DFT results

According to a collision-limit estimate on CCSD(T)//PBE0-D3(BJ), the gas-phase reaction Si(SiH3)F3 → Si(SiH3)F2 + F (remark: not checked against measurements) has a common logarithm of an upper bound on the high-pressure-limit rate constant in s⁻¹ at 200 °C of -55.6, a common logarithm of an upper bound on the high-pressure-limit rate constant in s⁻¹ at 300 °C of -42.8 and a common logarithm of an upper bound on the high-pressure-limit rate constant in s⁻¹ at 400 °C of -33.7.